Computed values

rhombohedral In2GaAlO6 (space group R3, no. 146)
functional: MACE-MPA-0 (machine-learned potential)
volume: 11 Å³/atom